| crystal | case | theory | remark | BE(Xe 3d5/2) relative to E_vac of the surface prior to adsorption (single-line experimental calibration) [eV] |
|---|---|---|---|---|
| hydroxylated h-La2O3(0001) with 10.0 OH nm⁻² | Xe atom (no bond to the surface) of reacted XeF2 (split into Xe (with no bond to the surface) and 2 × F (on La)), coverage 0.83 per nm² | PBEsol ΔSCF on r2SCAN+rVV10 geometries | its lab check passed, but had no case like this; one of several forms of this termination; the surface is metastable, as it has a lower form; other products may be lower; a little less sure, as it converged slowly | 674.62 |